Computed values

* Ac3YO6 (R-3): r²SCAN principal component of the electric field gradient at the actinium site -26.9 ×10²¹ V/m², ηQ(Ac) 0.31
* Ni2Sr3As4 (C2/m): r²SCAN volume-normalized absorption cross section of a small nanosphere in water (400–700 nm) 17 μm²/μm³, volume-normalized absorption cross section of a small nanosphere in water (700–1350 nm) 4.2 μm²/μm³
* V2FeGa (F-43m): r²SCAN average Bader volume per V atom 11.4 Å³, average Bader volume per Fe atom 14.3 Å³, average Bader volume per Ga atom 14.9 Å³
* AlFe6Sc12 (Im-3): r²SCAN cell volume per atom 19.6 Å3/atom